{"formula": "Bi2O3(−101) with a Pd(111) overlayer", "xc": "r²SCAN+rVV10", "equilibrium interface separation deq [Å]": 2.07}